Relaxed structures from a DFT study of interstitial H near the interface of SiO2 on the polar faces of Al0.25Ga0.75N

They can include metastable forms and reference structures, such as a clean host or a free molecule. Learned potentials proposed many of the starting structures, and made any amorphous part.

A periodic cell (Al40Ga118H13N150O146Si66, charge -1), relaxed in HSE06:
533
Lattice="11.0371 11.4701 0 -11.9201 11.4701 0 0.8757 -0.6175 24.9292" pbc="T T T"
N -2.994 7.17 0.532
N -9.172 8.837 0.454
N 2.309 8.829 0.463
N -3.413 18.645 0.472
N -6.853 11.065 0.608
N 4.63 11.06 0.587
N -2.07 4.157 0.699
N 3.301 5.713 0.726
N 0.164 6.442 0.719
N -6.062 7.936 0.71
N 5.432 7.93 0.687
N -2.507 15.62 0.683
N -5.674 16.359 0.741
N 2.858 17.18 0.73
N -0.27 17.909 0.713
N 7.794 10.322 0.847
N 5.8 16.36 0.761
N -1.153 21.034 0.843
N -1.098 1.135 0.935
N 1.041 3.394 0.859
N -0.722 9.556 0.862
N -3.692 10.326 0.884
N -10.029 11.888 0.875
N 1.449 11.882 0.882
N -1.542 12.597 0.939
N -4.689 13.372 0.877
N 6.791 13.375 0.874
N 0.6 14.857 0.856
N -7.778 14.163 0.956
N 3.698 14.157 0.956
Ga -7.385 9.303 1.235
Ga 4.104 9.297 1.219
Ga -3.881 16.874 1.238
Ga -1.614 19.182 1.226
Ga -3.448 5.397 1.277
Ga 1.926 7.027 1.278
Ga -1.181 7.706 1.256
Ga -4.262 8.514 1.335
Ga 7.232 8.509 1.295
Al -10.415 10.066 1.282
Al 1.058 10.06 1.286
Ga 6.358 11.554 1.346
Ga -8.168 12.32 1.329
Ga 3.312 12.312 1.32
Ga -0.757 16.162 1.343
Ga 1.488 18.502 1.273
Ga -2.458 2.392 1.415
Ga 2.797 3.971 1.432
Ga -0.317 4.697 1.354
Al 5.028 6.17 1.374
Al 9.499 10.855 1.433
Ga -5.125 11.558 1.373
Ga -2.899 13.859 1.413
Ga 2.354 15.436 1.432
Al 4.581 17.641 1.389
Al 0.601 1.657 1.464
Al -1.983 10.851 1.458
Al 0.158 13.12 1.466
Ga -6.004 14.64 1.502
Ga 5.471 14.636 1.508
N -1.191 7.718 3.23
N 7.178 8.482 3.242
N -7.359 9.23 3.231
N 4.121 9.227 3.214
N 1.115 9.979 3.201
N -3.869 16.916 3.224
N -1.627 19.191 3.202
N 0.678 21.455 3.199
N 0.642 1.648 3.325
N -0.295 4.694 3.295
N -3.431 5.448 3.258
N 5.019 6.216 3.271
N 1.984 7.012 3.257
N -4.308 8.484 3.277
N -2.019 10.792 3.326
N 9.465 10.797 3.303
N -5.135 11.559 3.317
N 6.346 11.561 3.293
N -8.179 12.328 3.295
N 3.298 12.323 3.287
N 0.198 13.111 3.326
N -0.736 16.157 3.285
N 4.577 17.689 3.287
N 1.547 18.484 3.256
N 2.821 3.998 3.362
N -2.932 13.873 3.353
N 8.549 13.879 3.354
N -5.998 14.673 3.411
N 5.479 14.677 3.416
N 2.379 15.466 3.363
Ga -2.069 4.213 3.937
Al 3.273 5.751 3.909
Ga 0.181 6.483 3.893
Ga -2.951 7.221 3.911
Al -6.043 7.988 3.877
Al 5.44 7.988 3.852
Al 2.399 8.758 3.882
Ga -0.678 9.498 3.877
Ga -3.804 10.275 3.929
Ga 7.678 10.276 3.894
Ga -6.893 11.022 3.93
Ga 4.589 11.019 3.914
Ga -9.956 11.801 3.877
Ga 1.522 11.792 3.879
Ga -1.58 12.592 3.938
Ga 9.899 12.596 3.928
Ga 3.693 14.122 3.949
Ga 0.603 14.902 3.949
Ga -2.514 15.678 3.922
Al -5.582 16.444 3.908
Al 5.891 16.445 3.93
Al 2.834 17.218 3.912
Ga -0.26 17.949 3.869
Ga -3.387 18.687 3.873
Al 1.957 20.229 3.885
Ga -1.12 20.971 3.854
Ga 1.044 3.442 3.954
Ga -4.696 13.344 3.974
Ga 6.783 13.345 3.963
Ga -7.785 14.13 3.953
N 3.245 5.758 5.806
N -6.045 8.026 5.784
N 5.441 8.024 5.756
N 2.427 8.74 5.799
N -0.678 9.509 5.821
N 7.652 10.315 5.843
N -9.961 11.814 5.819
N 1.514 11.802 5.819
N -5.568 16.437 5.796
N 5.904 16.444 5.821
N 2.812 17.224 5.811
N -0.229 17.916 5.839
N -3.365 18.707 5.818
N 1.984 20.209 5.809
N -1.119 20.982 5.8
N 1.013 3.451 5.881
N -2.011 4.223 5.879
N 0.211 6.455 5.862
N -2.933 7.247 5.86
N -3.835 10.308 5.881
N -6.863 11.01 5.891
N 4.621 11.009 5.871
N -1.58 12.579 5.868
N 9.902 12.589 5.861
N -4.71 13.308 5.905
N 6.772 13.316 5.891
N -7.79 14.124 5.89
N 3.692 14.117 5.882
N 0.574 14.906 5.876
N -2.458 15.68 5.865
Al 1.954 6.995 6.436
Ga 7.212 8.507 6.447
Al 4.164 9.251 6.437
Ga 9.456 10.783 6.43
Ga 8.56 13.876 6.449
Al -0.714 16.16 6.446
Al 1.509 18.451 6.418
Ga -1.59 19.207 6.438
Ga 0.641 21.506 6.447
Ga 0.643 1.63 6.469
Ga 2.796 3.966 6.466
Al -0.27 4.704 6.474
Ga -3.379 5.464 6.527
Ga 5.031 6.237 6.47
Ga -1.15 7.743 6.479
Ga -4.283 8.507 6.504
Al -7.315 9.254 6.454
Ga 1.085 10.024 6.472
Ga -2.022 10.776 6.457
Al -5.134 11.556 6.488
Al 6.35 11.56 6.458
Ga -8.203 12.315 6.483
Ga 3.272 12.306 6.474
Ga 0.199 13.082 6.478
Ga -2.917 13.863 6.456
Ga -6.003 14.659 6.485
Ga 5.474 14.656 6.486
Ga 2.359 15.425 6.453
Ga -3.82 16.932 6.504
Ga 4.59 17.717 6.504
N 1.966 6.987 8.336
N 4.22 9.223 8.337
N 6.362 11.585 8.341
N -0.711 16.13 8.326
N 1.517 18.432 8.319
N 0.683 1.587 8.409
N 2.826 3.927 8.399
N -0.264 4.678 8.36
N 5.087 6.218 8.437
N -1.171 7.767 8.42
N 7.203 8.481 8.389
N -7.275 9.231 8.365
N -10.375 10.101 8.409
N 1.104 10.082 8.428
N -2.011 10.76 8.387
N 9.476 10.773 8.367
N -5.138 11.574 8.38
N 3.249 12.35 8.418
N -8.228 12.358 8.435
N 0.236 13.035 8.418
N -2.92 13.848 8.372
N 8.559 13.871 8.362
N -6.033 14.693 8.435
N 5.446 14.696 8.435
N 2.393 15.386 8.383
N -1.603 19.231 8.378
N -3.422 5.442 8.476
N -6.393 6.245 8.492
N -4.321 8.48 8.463
N -3.859 16.91 8.454
Ga 9.897 12.594 8.931
Al 3.697 14.136 8.931
Al -7.785 14.153 8.936
Ga -0.292 17.922 8.927
Ga 1.968 20.231 8.912
Ga -2.035 4.172 9.033
Ga 3.301 5.702 9.03
Ga 0.167 6.478 8.97
Al 5.499 7.974 9.044
Ga 2.434 8.781 8.985
Ga -3.792 10.279 9.001
Ga 7.682 10.281 8.958
Ga -6.898 11.043 9.024
Ga 4.603 11.044 8.984
Ga -1.584 12.564 8.974
Ga -4.692 13.377 9.015
Ga 6.793 13.381 9.014
Ga 0.616 14.849 9.03
Ga -2.479 15.63 9.005
Ga 2.862 17.148 9.024
Ga -1.102 20.995 9.03
Ga 1.054 3.393 9.066
Ga -2.937 7.24 9.109
Ga -0.661 9.535 9.101
Al -9.942 11.848 9.055
Al 1.541 11.819 9.074
Al -5.579 16.419 9.123
Al 5.898 16.418 9.14
Ga -3.366 18.707 9.079
Al -6.031 8.005 9.153
N 9.88 12.613 10.827
N -7.817 14.199 10.769
N 3.665 14.178 10.763
N -0.249 17.944 10.848
N 1.942 20.158 10.849
N -2.017 4.11 10.946
N 0.22 6.512 10.894
N 5.521 7.979 10.93
N 2.472 8.732 10.931
N -3.764 10.29 10.915
N 7.738 10.293 10.88
N 4.607 11.032 10.931
N -1.599 12.583 10.874
N -2.461 15.567 10.912
N 1.003 3.298 11.023
N 3.237 5.736 11.003
N -2.926 7.238 11.042
N -6.935 11.024 11.008
N 1.572 11.84 11.014
N -9.915 11.864 11.015
N -4.653 13.381 10.962
N 6.842 13.393 10.957
N 0.575 14.775 10.969
N 2.789 17.188 11.001
N -3.316 18.702 11.016
N -1.05 21.036 11.025
N -6.115 8.076 11.142
N -0.622 9.576 11.071
N -5.582 16.39 11.089
N 5.883 16.397 11.1
Al 1.944 7.005 11.238
Al 1.466 18.417 11.159
Ga 9.491 10.837 11.363
Ga -0.253 4.696 11.546
Ga -2.013 10.821 11.532
Ga -5.107 11.578 11.501
Ga 6.392 11.584 11.507
Ga 3.39 12.427 11.46
Ga -8.097 12.479 11.506
Al -2.881 13.834 11.537
Ga -0.697 16.131 11.509
Al 0.537 1.51 11.599
Ga 2.776 3.91 11.643
Ga 7.278 8.528 11.641
Al 4.227 9.246 11.551
Ga -10.279 10.05 11.564
Al 0.139 13.002 11.553
Al 8.599 13.835 11.557
Ga 5.392 14.536 11.573
Ga -6.083 14.551 11.564
Ga 2.335 15.345 11.632
Ga -3.734 16.874 11.632
Ga -3.307 5.408 11.661
Ga -1.12 7.755 11.745
Ga -4.236 8.539 11.68
Al -7.512 9.334 11.654
Ga 1.197 10.032 11.743
Ga -1.544 19.199 11.716
Ga 5.015 6.248 11.769
Ga 4.545 17.683 11.805
O -6.879 13.456 13.026
O 4.63 13.468 13.024
O 0.105 0.724 13.13
H 4.404 9.144 13.081
O -8.762 9.719 13.113
H 2.837 3.81 13.166
O -0.213 12.491 13.179
O 8.872 13.519 13.233
O -2.635 13.612 13.234
H 2.385 15.28 13.157
O -0.548 16.598 13.249
H -1.302 19.338 13.229
O -0.139 5.188 13.282
H -1.01 7.845 13.27
O -4.993 11.407 13.273
O 6.503 11.429 13.271
O -2.831 5.255 13.391
O -3.956 8.932 13.449
O 7.512 8.917 13.404
O -3.234 16.718 13.354
O 1.683 9.714 13.473
O 4.906 6.191 13.601
O 4.497 17.55 13.637
O -2.395 11.057 13.699
Si -1.634 12.573 13.937
Si -3.974 10.43 14.015
Si 9.776 12.438 14.014
Si 7.372 10.368 14.089
O 8.939 11.009 14.105
Si -1.446 5.271 14.204
Si -1.852 16.694 14.171
Si 4.726 13.747 14.636
Si -6.757 13.757 14.636
O 3.152 7.805 14.712
Si -8.471 9.279 14.701
Si 2.61 9.337 14.729
O 2.79 19.163 14.704
O -5.575 14.889 14.757
O 5.874 14.916 14.779
Si 4.058 6.488 14.942
O 3.841 10.387 14.88
O -7.076 10.024 14.952
Si 3.66 17.818 14.986
O 3.241 14.174 15.126
O -1.847 18.01 15.149
O -1.355 4.025 15.223
O 2.976 5.286 15.202
O -1.471 6.576 15.203
O -8.215 14.228 15.153
O -1.789 15.469 15.218
O 2.521 16.682 15.243
O -0.795 1.487 15.472
O 6.526 10.267 15.488
O -4.543 10.519 15.539
O -6.358 12.491 15.546
O -1.335 12.928 15.484
O 5.161 12.517 15.57
O 1.135 3.303 15.656
O 0.673 14.7 15.71
Si 2.665 3.819 15.798
O -9.605 9.595 15.814
Si 5.058 10.916 15.791
Si 2.212 15.201 15.822
O -3.796 5.593 15.922
Si -6.09 10.933 15.85
O -4.206 17.063 15.856
Si -0.421 2.983 15.988
Si -0.894 14.414 16.013
O 1.757 9.443 16.096
Si 6.628 15.542 16.074
Si -4.852 15.563 16.05
Si -3.01 18.136 16.244
O 4.983 6.639 16.32
Si -2.608 6.667 16.328
O -6.481 6.537 16.366
O 8.609 8.263 16.452
O -2.961 8.246 16.611
O -1.028 21.137 16.594
O -3.851 14.495 16.74
O 7.67 14.486 16.704
O -0.712 9.662 16.78
O -6.057 15.784 17.111
Si 0.488 20.889 17.136
O 5.453 15.705 17.183
Si 0.792 9.368 17.345
Si 9.432 9.402 17.268
O 4.628 10.573 17.313
O 2.912 3.864 17.374
O -6.52 10.595 17.363
O 2.511 15.237 17.39
Si -2.158 9.385 17.453
O 8.525 10.728 17.512
O -0.884 3.059 17.557
Si 5.52 5.809 17.63
O -1.361 14.518 17.574
O -3.039 10.721 17.727
Si 5.1 17.195 17.697
O -2.513 17.657 17.711
O -2.074 6.162 17.774
O 0.604 19.428 17.879
Si -2.442 2.95 18.039
O 0.872 7.914 18.093
Si -2.916 14.444 18.072
O -10.117 10.558 18.228
O 1.246 10.524 18.407
O -4.615 6.237 18.538
O 6.861 6.304 18.458
O 4.338 5.662 18.718
Si 3.084 4.633 18.756
Si 4.799 11.012 18.849
Si 7.927 11.484 18.841
O 8.373 13.024 18.795
Si 2.622 16.06 18.75
O 3.897 17.064 18.76
O -2.086 20.411 18.775
Si -3.1 5.735 18.95
Si -6.598 11.039 18.909
O -3.109 13.077 18.893
O 1.325 17.014 18.93
Si -3.555 17.266 18.887
O -1.744 8.93 18.958
O 6.35 11.38 19.019
Si -3.544 11.54 19.047
O -3.401 15.656 19.049
O -2.936 4.122 19.06
O 1.778 5.534 19.067
O -7.526 12.364 19.055
O 3.938 12.365 19.133
Si 0.893 18.543 19.233
O -5.113 11.475 19.302
Si 1.304 7.043 19.393
O 3.353 3.423 19.785
O 4.365 9.748 19.794
O -7.112 9.755 19.773
Si -10.312 11.097 19.758
O 2.824 14.886 19.831
Si 1.136 11.084 19.922
O 2.054 1.163 20.002
O 2.128 19.263 19.984
O 2.547 7.807 20.086
Si 9.87 9.858 20.115
O 1.579 12.628 20.106
Si -8.383 13.319 20.06
Si 3.061 13.317 20.12
O 8.548 10.764 20.158
O 11.101 10.897 20.156
O -3.069 17.981 20.247
O -0.396 18.392 20.224
O -2.623 6.429 20.325
Si -1.638 9.845 20.297
O 0.048 6.852 20.414
O -2.901 10.834 20.358
O -0.378 10.842 20.401
Si -8.277 9.096 20.694
Si 3.223 9.11 20.754
O -9.437 10.218 20.793
O 2.093 10.251 20.918
Si -1.789 18.617 21.007
Si -1.376 7.095 21.115
O -1.961 20.209 21.259
O -1.576 8.679 21.393
O -7.577 13.34 21.459
O 3.886 13.38 21.508
O -6.144 11.206 22.115
O 5.364 11.235 22.087
O -7.871 8.647 22.207
O 3.647 8.669 22.269
O -1.849 17.949 22.515
O -1.431 6.442 22.623
Si -6.68 12.634 22.579
Si 4.797 12.639 22.592
O 5.36 4.203 23.23
O -5.363 8.639 23.185
O 6.156 8.64 23.17
O 4.921 15.691 23.23
O 0.001 4.285 23.298
O 1.57 7.306 23.27
O -5.484 13.417 23.347
O -0.451 15.776 23.285
O 1.115 18.788 23.269
O -1.266 1.923 23.395
O -2.7 4.098 23.41
O 2.765 4.703 23.357
O -4.106 6.247 23.436
O 7.404 6.26 23.395
O -1.689 13.388 23.381
O 5.979 13.425 23.381
O -3.134 15.562 23.387
O 2.321 16.17 23.356
O 1.553 0.874 23.517
Ga -5.461 10.379 23.55
Ga 6.027 10.381 23.52
O 1.111 12.329 23.521
O 4.685 6.615 23.554
O -2.794 8.318 23.648
O 8.738 8.336 23.573
Si 2.711 8.371 23.577
O 10.346 10.35 23.633
O -3.716 10.899 23.607
O 7.772 10.909 23.581
O 4.217 18.095 23.568
Si 2.27 19.847 23.551
Ga 1.201 5.568 23.694
Si -2.556 6.734 23.738
O 2.007 9.847 23.722
O -9.437 9.87 23.687
O -1.15 10.33 23.655
O 3.689 12.109 23.732
O -7.797 12.158 23.732
Ga -4.898 15.184 23.719
Ga 6.574 15.195 23.738
Ga 0.763 17.042 23.689
Si -2.96 18.221 23.661
Si -1.266 3.466 23.813
Si 6.158 7.238 23.843
Si -1.701 14.93 23.797
Ga -0.191 0.594 23.885
Si 4.214 5.08 23.855
Si -5.344 7.242 23.867
Ga -0.635 12.045 23.887
Si 3.767 16.552 23.86
Si -2.62 9.848 24.048
Si 8.874 9.859 24.009
Si -9.189 11.423 24.047
Si 2.284 11.403 24.054
H 1.943 2.76 24.765
H 0.096 9.035 24.773
H -3.848 12.717 24.783
H 7.634 12.733 24.78
H 1.505 14.217 24.762
H -0.33 20.516 24.754
H -6.816 13.575 24.872
H 4.676 13.574 24.873
